Calculated properties

oxidative addition Ir(CH₂CHCH₂)(CO)₂(g) + H₂O(g) → IrH(CH₂CHCH₂)(OH)(CO)₂(g)
functional: ωB97X-D3(BJ)
Hirshfeld charge on the Ir in the product: 0.19 e

SiH₂Cl₂ oxidative addition at Ir(Me-amd)(CO) forming IrH(Me-amd)(SiHCl₂)(CO) in the gas phase, Me-amd: N,N'-dimethylacetamidinate
functional: ωB97X-D3(BJ)
Hirshfeld charge on the Ir in the product: 0.13 e